* a-InZnO (In:Zn = 1:1), O atom (of a hydroxyl; neighbours Zn at 1.90 Å (which has 4 O), Zn at 2.03 Å (4 O), In at 2.35 Å (5 O); H at 1.002 Å; 1.0 Å from the defect) at interstitial H (charge +1; as a hydroxyl; nearest metals Zn at 2.5 Å, Zn at 2.5 Å, In at 2.7 Å, In at 3.0 Å and In at 3.0 Å): r2SCAN (remark: not checked against measurements; a learned potential made the glass; without the cell's charged background, about 0.2 eV higher per unit of positive charge; with the core hole its sign may differ) initial-state O 1s core-level shift (CLS) from the mean O binding energy in the defect-free film 1.03 eV, O 1s BE shift (initial state only, same atom, defective minus pristine) 1.67 eV
* a-InGaO (In:Ga = 1:2), O atom (bonded to 2 In and 2 Ga; 2.64 Å from the defect) at an O vacancy (charge +2; the missing O was bonded to 3 Ga; nearest metals Ga at 1.8 Å, Ga at 2.1 Å, Ga at 2.8 Å, In at 3.1 Å and Ga at 3.5 Å): r2SCAN (remark: not checked against measurements; a learned potential made the glass; without the cell's charged background, about 0.2 eV higher per unit of positive charge; with the core hole its sign may differ) initial-state O 1s core-level shift (CLS) from the mean O binding energy in the defect-free film -0.08 eV, O 1s BE shift (initial state only, same atom, defective minus pristine) 0.21 eV
* a-In–Ga–Zn–O with cation ratio In:Ga:Zn = 5:1:6, O atom (bonded to 1 In, 1 Ga and 2 Zn; 2.58 Å from the defect) at interstitial H (charge -1; as H on metal; nearest metals In at 1.9 Å, In at 2.1 Å, Zn at 2.7 Å, Zn at 2.9 Å and In at 3.1 Å): r2SCAN (remark: not checked against measurements; a learned potential made the glass; usually not the lowest form at this charge; without the cell's charged background, about 0.2 eV higher per unit of positive charge; with the core hole its sign may differ) initial-state O 1s core-level shift (CLS) from the mean O binding energy in the defect-free film 0.06 eV, O 1s BE shift (initial state only, same atom, defective minus pristine) -0.09 eV
* a-InGaZnO4 obtained at a quenching rate of 270 K ps⁻¹, O atom (of a hydroxyl; neighbours Zn at 2.04 Å (which has 5 O), Zn at 2.06 Å (4 O), In at 2.21 Å (5 O); H at 0.984 Å; 0.98 Å from the defect) at two interstitial H from a split H2 (charge 0; as one H on metal and a hydroxyl; the metals nearest to either H are Zn at 1.7 Å, In at 2.1 Å, Zn at 2.5 Å, Zn at 2.5 Å and In at 2.7 Å): r2SCAN (remark: not checked against measurements; a learned potential made the glass; with the core hole its sign may differ) initial-state O 1s core-level shift (CLS) from the mean O binding energy in the defect-free film 0.97 eV, O 1s BE shift (initial state only, same atom, defective minus pristine) 1.88 eV
* a-GaZnO (Ga:Zn = 2:1), O atom (bonded to 3 Ga; 2.78 Å from the defect) at interstitial H (charge +1; as a hydroxyl; nearest metals Ga at 2.4 Å, Zn at 2.5 Å, Ga at 2.6 Å, Ga at 3.0 Å and Ga at 3.1 Å): r2SCAN (remark: not checked against measurements; a learned potential made the glass; without the cell's charged background, about 0.2 eV higher per unit of positive charge; with the core hole its sign may differ) initial-state O 1s core-level shift (CLS) from the mean O binding energy in the defect-free film 0.13 eV, O 1s BE shift (initial state only, same atom, defective minus pristine) 0.06 eV
* a-InGaO (In:Ga = 1:5), O atom (bonded to 1 In and 3 Ga; 3.46 Å from the defect) at an O vacancy (charge 0; the missing O was bonded to 2 In and 2 Ga; nearest metals Ga at 1.0 Å, Ga at 2.2 Å, In at 2.2 Å, In at 2.8 Å and Ga at 3.2 Å): r2SCAN (remark: not checked against measurements; a learned potential made the glass; with the core hole its sign may differ) initial-state O 1s core-level shift (CLS) from the mean O binding energy in the defect-free film 0.79 eV, O 1s BE shift (initial state only, same atom, defective minus pristine) -0.02 eV
* a-In–Ga–Zn–O with cation ratio In:Ga:Zn = 1:2:1, O atom (bonded to 1 In and 2 Ga; 3.23 Å from the defect) at an O vacancy holding one H (charge +1; as H on metal; the missing O was bonded to 1 In, 1 Ga and 1 Zn; nearest metals Ga at 1.8 Å, Zn at 2.3 Å, In at 2.6 Å, Ga at 3.2 Å and Zn at 3.3 Å): r2SCAN (remark: not checked against measurements; a learned potential made the glass; without the cell's charged background, about 0.2 eV higher per unit of positive charge; with the core hole its sign may differ) initial-state O 1s core-level shift (CLS) from the mean O binding energy in the defect-free film 0.86 eV, O 1s BE shift (initial state only, same atom, defective minus pristine) 0.40 eV
* a-GaZnO (Ga:Zn = 1:5), O atom (neighbours Ga at 1.86 Å (which has 4 O), Zn at 1.96 Å (4 O), Zn at 2.04 Å (4 O), Zn at 2.05 Å (2 O); 2.43 Å from the defect) at an O vacancy with one H 2.6 Å away (charge -1; as H on metal; the missing O was bonded to 1 Ga and 2 Zn; the metals nearest to the vacant site are Zn at 1.4 Å, Zn at 1.5 Å, Zn at 1.8 Å, Ga at 2.5 Å and Zn at 2.9 Å): r2SCAN (remark: not checked against measurements; a learned potential made the glass; it may ionize in a larger cell; metals trap two of the electrons, and in HSE06 such forms are almost never as stable as charge +1; without the cell's charged background, about 0.2 eV higher per unit of positive charge; with the core hole its sign may differ) initial-state O 1s core-level shift (CLS) from the mean O binding energy in the defect-free film 0.92 eV, O 1s BE shift (initial state only, same atom, defective minus pristine) 0.80 eV
* a-In–Ga–Zn–O with cation ratio In:Ga:Zn = 1:3:6, O atom (bonded to 1 Ga and 3 Zn; 3.25 Å from the defect) at an O vacancy holding one H (charge +1; as H on metal; the missing O was bonded to 4 Zn; nearest metals Zn at 1.8 Å, Zn at 2.1 Å, Zn at 2.7 Å, Zn at 2.8 Å and Ga at 3.5 Å): r2SCAN (remark: not checked against measurements; a learned potential made the glass; without the cell's charged background, about 0.2 eV higher per unit of positive charge; with the core hole its sign may differ) initial-state O 1s core-level shift (CLS) from the mean O binding energy in the defect-free film -0.23 eV, O 1s BE shift (initial state only, same atom, defective minus pristine) 0.27 eV
* a-InGaO (In:Ga = 2:1), O atom (bonded to 3 In and 1 Ga; 3.19 Å from the defect) at interstitial H (charge +1; as a hydroxyl; nearest metals In at 2.5 Å, In at 2.6 Å, In at 2.7 Å, In at 2.7 Å and Ga at 3.2 Å): r2SCAN (remark: not checked against measurements; a learned potential made the glass; without the cell's charged background, about 0.2 eV higher per unit of positive charge; with the core hole its sign may differ) initial-state O 1s core-level shift (CLS) from the mean O binding energy in the defect-free film -0.06 eV, O 1s BE shift (initial state only, same atom, defective minus pristine) -0.09 eV
* a-In–Ga–Zn–O with cation ratio In:Ga:Zn = 2:1:3, O atom (bonded to 1 Ga and 3 Zn; 3.19 Å from the defect) at an O vacancy holding one H (charge +1; as H on metal; the missing O was bonded to 2 In and 1 Ga; nearest metals In at 2.1 Å, In at 2.3 Å, Ga at 2.7 Å, Zn at 3.0 Å and Ga at 3.2 Å): r2SCAN (remark: not checked against measurements; a learned potential made the glass; includes a lasting rearrangement of the glass; without the cell's charged background, about 0.2 eV higher per unit of positive charge; with the core hole its sign may differ) initial-state O 1s core-level shift (CLS) from the mean O binding energy in the defect-free film 0.39 eV, O 1s BE shift (initial state only, same atom, defective minus pristine) 0.11 eV
* a-GaZnO (Ga:Zn = 1:1), O atom (bonded to 2 Ga and 1 Zn; 3.85 Å from the defect) at interstitial H (charge +1; as a hydroxyl; nearest metals Ga at 2.4 Å, Ga at 2.5 Å, Ga at 2.6 Å, Zn at 2.9 Å and Zn at 3.1 Å): r2SCAN (remark: not checked against measurements; a learned potential made the glass; includes a lasting rearrangement of the glass; without the cell's charged background, about 0.2 eV higher per unit of positive charge; with the core hole its sign may differ) initial-state O 1s core-level shift (CLS) from the mean O binding energy in the defect-free film 0.04 eV, O 1s BE shift (initial state only, same atom, defective minus pristine) -0.07 eV